Simulation summary

## gaseous AlMe2(SMe), name: (methanethiolato)dimethylaluminium
ωB97X-D3(BJ) results
Hirshfeld partial charge on aluminum: 0.52 e
Hirshfeld charge q(CH3) of each methyl ligand: -0.17 e
Hirshfeld charge on the methanethiolato ligand: -0.17 e

## gaseous AlH(OMe)2⁻, doublet, anion of: hydridodimethoxoaluminium
ωB97X-D3(BJ) results
remark: the ion is at best metastable
Hirshfeld partial charge on aluminum: 0.09 e
Hirshfeld atomic charge of the terminal H on the Al centre: -0.23 e
Hirshfeld q(OMe) per ligand: -0.43 e
net Hirshfeld spin population at the Al site: 0.75
Hirshfeld spin on the terminal H bound directly to the central Al: 0.06
sum of Hirshfeld atomic spin populations within each methoxy group: 0.09

## gaseous AlMePh, name: methyl(phenyl)aluminium
ωB97X-D3(BJ) results
Hirshfeld partial charge on aluminum: 0.37 e
net Hirshfeld charge on the Me ligand: -0.18 e
Hirshfeld charge on the phenyl ligand: -0.19 e
net Hirshfeld spin population at the Al site: 0.79
sum of Hirshfeld atomic spin populations over the methyl ligand: 0.10
Hirshfeld spin population on the phenyl ligand: 0.10

## gaseous AlH(OSiH3)⁺, singlet, cation of: hydrido(siloxo)aluminium
ωB97X-D3(BJ) results
Hirshfeld partial charge on aluminum: 1.09 e
Hirshfeld atomic charge of the terminal H on the Al centre: -0.02 e
Hirshfeld charge on the siloxo ligand: -0.07 e

## gaseous AlCl2Br⁻, doublet, anion of: bromodichloroaluminium
ωB97X-D3(BJ) results
Hirshfeld partial charge on aluminum: 0.09 e
Hirshfeld atomic charge of each Cl: -0.36 e
Hirshfeld partial charge on bromine: -0.37 e
net Hirshfeld spin population at the Al site: 0.75
unpaired spin population on each chlorine from Hirshfeld analysis: 0.08
net Hirshfeld spin population at the Br site: 0.09

## gaseous AlH3(py)⁻, doublet, anion of: trihydrido(pyridine)aluminium
ωB97X-D3(BJ) results
Hirshfeld partial charge on aluminum: 0.24 e
charge from Hirshfeld population analysis on each terminal H bound to the central Al: -0.24 e
Hirshfeld charge on the pyridine ligand: -0.53 e
net Hirshfeld spin population at the Al site: 0.02
Hirshfeld spin population of each monatomic H ligand on the central Al: 0
Hirshfeld spin population on the pyridine ligand: 0.97

## gaseous AlCl2(dmae)⁺, doublet, cation of: dichloro(2-dimethylaminoethoxo)aluminium
ωB97X-D3(BJ) results
Hirshfeld partial charge on aluminum: 0.49 e
Hirshfeld atomic charge of each Cl: -0.14 e
Hirshfeld charge on the 2-dimethylaminoethoxo ligand: 0.79 e
net Hirshfeld spin population at the Al site: 0.01
minimum Hirshfeld spin population on any Cl atom: 0.01
maximum Hirshfeld spin population on a single Cl atom: 0.05

## gaseous Al(NEt2)3⁺, doublet, cation of: tris(diethylamido)aluminium
ωB97X-D3(BJ) results
Hirshfeld partial charge on aluminum: 0.57 e
least positive Hirshfeld charge on one diethylamido ligand: -0.05 e
most positive Hirshfeld charge on one diethylamido ligand: 0.54 e
net Hirshfeld spin population at the Al site: 0.03
lowest Hirshfeld spin population on one diethylamido ligand: 0.01
highest Hirshfeld spin population on one diethylamido ligand: 0.94

## gaseous AlMe(PH3)⁺, doublet, cation of: methyl(phosphine)aluminium
ωB97X-D3(BJ) results
Hirshfeld partial charge on aluminum: 0.58 e
net Hirshfeld charge on the Me ligand: -0.05 e
Hirshfeld fragment charge q(phosphine): 0.47 e
net Hirshfeld spin population at the Al site: 0.74
sum of Hirshfeld atomic spin populations over the methyl ligand: 0.14
Hirshfeld fragment spin of the phosphane ligand: 0.12

## gaseous Al(MeCp)Me⁺, singlet, cation of: methyl(methylcyclopentadienyl)aluminium
ωB97X-D3(BJ) results
Hirshfeld partial charge on aluminum: 0.65 e
q_Hirshfeld(MeCp): 0.37 e
net Hirshfeld charge on the Me ligand: -0.02 e

## gaseous AlMe2(OiPr)⁺, doublet, cation of: isopropoxodimethylaluminium (DMAI)
ωB97X-D3(BJ) results
Hirshfeld partial charge on aluminum: 0.76 e
least positive Hirshfeld group charge among the methyl ligands: 0.03 e
most positive sum of stockholder (Hirshfeld) atomic charges over one methyl ligand: 0.28 e
net Hirshfeld charge on the OiPr ligand: -0.07 e
net Hirshfeld spin population at the Al site: 0.10
Hirshfeld spin population per methyl ligand (minimum value): 0.15

## gaseous Al(SH)3, name: tris(sulfanyl)aluminium
ωB97X-D3(BJ) results
Hirshfeld partial charge on aluminum: 0.42 e
Hirshfeld fragment charge per hydrosulfido ligand: -0.14 e

## gaseous AlH(OH)⁻, singlet, anion of: hydrido(hydroxo)aluminium
ωB97X-D3(BJ) results
Hirshfeld partial charge on aluminum: -0.31 e
Hirshfeld atomic charge of the terminal H on the Al centre: -0.30 e
Hirshfeld (stockholder) charge of coordinated OH: -0.39 e

## gaseous AlMe2(vinyl), name: dimethyl(vinyl)aluminium
ωB97X-D3(BJ) results
Hirshfeld partial charge on aluminum: 0.58 e
Hirshfeld charge q(CH3) of each methyl ligand: -0.19 e
Hirshfeld (stockholder) charge on the ethenyl ligand: -0.19 e

## gaseous Al(NCO)⁺, doublet, cation of: (isocyanato)aluminium
ωB97X-D3(BJ) results
Hirshfeld partial charge on aluminum: 1.08 e
Hirshfeld charge on the isocyanato ligand: -0.08 e
net Hirshfeld spin population at the Al site: 0.93
Hirshfeld spin population on the isocyanato ligand: 0.07

## gaseous Al(iPr)Cl2, name: dichloro(isopropyl)aluminium
ωB97X-D3(BJ) results
Hirshfeld partial charge on aluminum: 0.54 e
sum of Hirshfeld atomic charges over the isopropyl group: -0.12 e
Hirshfeld atomic charge of each Cl: -0.21 e